DFT results

P42/nmc tetragonal HfO2, Lu on 12.5% of cation sites, compensating O vacancies on 3.12% of O sites, stress-free, one quasi-random Hf28Lu4O62 cell | r2SCAN+rVV10 (remark: not checked against measurements; the tetragonal cell is distorted, and is tetragonal only on average) | VRH bulk modulus 197 GPa | Hill shear modulus, GH 70 GPa
Lu/Ta co-substituted Pca2₁ Hf0.5Zr0.5O2 (Lu on 3.12% of cation sites, Ta on 3.12% of cation sites), stress-free, one quasi-random Hf15Zr15LuTaO64 cell | HSE06 hybrid DFT (remark: not checked against measurements) | VRH bulk modulus 211 GPa | Hill shear modulus, GH 113 GPa
tetragonal (P42/nmc) ZrO2 with Lu on 12.5% of the cation sites and Ta on 12.5% of the cation sites, stress-free, one quasi-random Zr24Lu4Ta4O64 cell | r2SCAN+rVV10 (remark: not checked against measurements) | VRH bulk modulus 195 GPa | Hill shear modulus, GH 69 GPa
Si/Sn co-substituted Pca2₁ HfO2 (Si on 3.12% of cation sites, Sn on 3.12% of cation sites), stress-free, one quasi-random Hf30SiSnO64 cell | DFT-LDA (remark: not checked against measurements) | VRH bulk modulus 218 GPa | Hill shear modulus, GH 110 GPa
Al/Ta co-substituted Pca2₁ Hf0.5Zr0.5O2 (Al on 12.5% of cation sites, Ta on 12.5% of cation sites), stress-free, one quasi-random Hf12Zr12Al4Ta4O64 cell | r2SCAN meta-GGA (remark: not checked against measurements; the polar phase is strongly distorted; uncertain, as one strain is very soft) | VRH bulk modulus 72 GPa | Hill shear modulus, GH 39 GPa
Gd,Ge-codoped polar orthorhombic (Pca2_1) Hf0.5Zr0.5O2 with Gd on 12.5% and Ge on 6.25% of the cation sites and compensating vacancies on 3.12% of the O sites, stress-free, one quasi-random Hf13Zr13Gd4Ge2O62 cell | HSE06 hybrid DFT (remark: not checked against measurements) | VRH bulk modulus 190 GPa | Hill shear modulus, GH 81 GPa
polar orthorhombic (space group No. 29) ZrO2 with Ge on 6.25% of cation sites and uncompensated V_O on 3.12% of the O sublattice, stress-free, one quasi-random Zr30Ge2O62 cell | GGA-PBEsol (remark: not checked against measurements) | VRH bulk modulus 163 GPa | Hill shear modulus, GH 89 GPa
polar orthorhombic (Pca21) ZrO2 with Ba on 6.25% of the cation sites and compensating vacancies on 3.12% of the O sites, stress-free, one quasi-random Zr30Ba2O62 cell | GGA-PBEsol (remark: not checked against measurements) | VRH bulk modulus 174 GPa | Hill shear modulus, GH 87 GPa
polar orthorhombic (Pca21) Hf0.5Zr0.5O2 with Gd on 6.25% of the cation sites, Sc on 6.25% of the cation sites and compensating vacancies on 3.12% of the O sites, stress-free, one quasi-random Hf14Zr14Gd2Sc2O62 cell | r2SCAN+rVV10 (remark: not checked against measurements; the polar phase is strongly distorted) | VRH bulk modulus 206 GPa | Hill shear modulus, GH 88 GPa
Sc/V co-substituted Pca2₁ ZrO2 (Sc on 6.25% of cation sites, V on 6.25% of cation sites), stress-free, one quasi-random Zr28Sc2V2O64 cell | GGA-PBEsol (remark: not checked against measurements) | VRH bulk modulus 166 GPa | Hill shear modulus, GH 81 GPa
polar orthorhombic (Pca21) ZrO2 with 12.5% Ge on the cation sites, the dopants filling adjacent cation planes in turn, normal to the a axis, stress-free, Zr28Ge4O64 cell | GGA-PBEsol (remark: not checked against measurements) | VRH bulk modulus 194 GPa | Hill shear modulus, GH 92 GPa
monoclinic (P21/c) HfO2 with Lu on 12.5% of the cation sites and Nb on 12.5% of the cation sites, stress-free, one quasi-random Hf24Lu4Nb4O64 cell | r2SCAN+rVV10 (remark: not checked against measurements) | VRH bulk modulus 173 GPa | Hill shear modulus, GH 97 GPa
polar o-HfO2 with 25% of the cations replaced by Ce, stress-free, one quasi-random Hf24Ce8O64 cell | r2SCAN meta-GGA (remark: not checked against measurements) | VRH bulk modulus 209 GPa | Hill shear modulus, GH 94 GPa
polar orthorhombic (Pca21) ZrO2 with La on 6.25% of the cation sites, Ga on 6.25% of the cation sites and compensating vacancies on 3.12% of the O sites, stress-free, one quasi-random Zr28La2Ga2O62 cell | r2SCAN meta-GGA (remark: not checked against measurements; the polar phase is strongly distorted) | VRH bulk modulus 177 GPa | Hill shear modulus, GH 65 GPa
Gd,Ti-codoped polar orthorhombic (Pca2_1) HfO2 with Gd on 6.25% and Ti on 3.12% of the cation sites and compensating vacancies on 1.56% of the O sites, stress-free, one quasi-random Hf29Gd2TiO63 cell | r2SCAN+rVV10 (remark: not checked against measurements) | VRH bulk modulus 220 GPa | Hill shear modulus, GH 108 GPa
Gd/Nb co-substituted Pca2₁ HfO2 (Gd on 12.5% of cation sites, Nb on 12.5% of cation sites), stress-free, one quasi-random Hf24Gd4Nb4O64 cell | DFT-LDA (remark: not checked against measurements) | VRH bulk modulus 217 GPa | Hill shear modulus, GH 108 GPa
Y/Ta co-substituted Pca2₁ Hf0.5Zr0.5O2 (Y on 3.12% of cation sites, Ta on 3.12% of cation sites), stress-free, one quasi-random Hf15Zr15YTaO64 cell | r2SCAN meta-GGA (remark: not checked against measurements) | VRH bulk modulus 208 GPa | Hill shear modulus, GH 110 GPa
polar o-Hf0.5Zr0.5O2 with 12.5% of the cations replaced by Sn, stress-free, one quasi-random Hf14Zr14Sn4O64 cell | HSE06 hybrid DFT (remark: not checked against measurements) | VRH bulk modulus 152 GPa | Hill shear modulus, GH 98 GPa
Al,Y-codoped polar orthorhombic (Pca2_1) Hf0.5Zr0.5O2 with Al on 6.25% and Y on 6.25% of the cation sites and compensating vacancies on 3.12% of the O sites, stress-free, one quasi-random Hf14Zr14Al2Y2O62 cell | r2SCAN meta-GGA (remark: not checked against measurements; uncertain, as one strain is very soft) | VRH bulk modulus 198 GPa | Hill shear modulus, GH 80 GPa
polar orthorhombic (Pca21) HfO2 with Sm on 6.25% of the cation sites and compensating vacancies on 1.56% of the O sites, stress-free, one quasi-random Hf30Sm2O63 cell | r2SCAN+rVV10 (remark: not checked against measurements) | VRH bulk modulus 215 GPa | Hill shear modulus, GH 109 GPa
La-doped, O-deficient Pca2_1 HfO2 with La on 6.25% of cation sites and O vacancies on 1.56% (charge-compensating) plus 1.56% (uncompensated) of the O sites, stress-free, one quasi-random Hf30La2O62 cell | r2SCAN meta-GGA (remark: not checked against measurements) | VRH bulk modulus 200 GPa | Hill shear modulus, GH 104 GPa
polar orthorhombic (Pca21) ZrO2 with Ga on 6.25% of the cation sites and compensating vacancies on 1.56% of the O sites, stress-free, one quasi-random Zr30Ga2O63 cell | HSE06 hybrid DFT (remark: not checked against measurements) | VRH bulk modulus 192 GPa | Hill shear modulus, GH 87 GPa
Al/Ta co-substituted Pca2₁ HfO2 (Al on 6.25% of cation sites, Ta on 6.25% of cation sites), stress-free, one quasi-random Hf28Al2Ta2O64 cell | HSE06 hybrid DFT (remark: not checked against measurements) | VRH bulk modulus 188 GPa | Hill shear modulus, GH 105 GPa
tetragonal (P42/nmc) HfO2 co-doped with Gd on 3.12% and Sc on 3.12% of the cation sites, with compensating vacancies on 1.56% of the O sites, stress-free, one quasi-random Hf30GdScO63 cell | r2SCAN+rVV10 (remark: not checked against measurements; the tetragonal cell is distorted, and is tetragonal only on average) | VRH bulk modulus 176 GPa | Hill shear modulus, GH 60 GPa